DFT results

formula & system & theory & remark & O 1s binding energy shift in the initial-state approximation, relative to the O mean in the pristine film [eV] & initial-state contribution to the O 1s binding energy shift, referenced to the same atom with no defect present [eV] \\
\hline
amorphous InGaZnO4 of low density (5.24 g/cm³) & O atom (bonded to 2 Ga and 1 Zn; 3.66 Å from the defect) at an O vacancy holding two H (charge 0; as two H on metals; the missing O was bonded to 2 In and 1 Ga; nearest metals Ga at 1.8 Å, In at 2.3 Å, In at 2.4 Å, Ga at 3.2 Å and Ga at 3.4 Å) & DFT (r2SCAN) & not checked against measurements; a learned potential made the glass; with the core hole its sign may differ & -0.46 & 0.09 \\